According to r2SCAN+rVV10, the (1 0 0) facet of nadorite (PbSbO<sub>2</sub>Cl) (thickness t = 11.4 Å) has an ionization potential of 6.4 eV. According to r²SCAN, a B<sub>2</sub>AsSb(11-20) slab [No. 160] (thickness t = 7.1 Å) has a CBM depth below vacuum of 4.6 eV.